rev-vdW-DF2 gives Se-substitutional As in freestanding ML 1T-SnSe2 (remark: a lower bound, as the guest's own compounds aren't counted; not checked against measurements) a Sn-rich formation energy for charge state q = 0, with arsenic supplied from solid As of 1.26 eV and a Se-rich formation energy for charge state q = 0, with arsenic supplied from solid As of 1.66 eV.
rev-vdW-DF2 predicts that Sc substitutional at the Se site of freestanding single-layer 2H-WSe2 (remark: not checked against measurements) has an E_f^0 (hcp Sc and solid Se references) of 2.12 eV.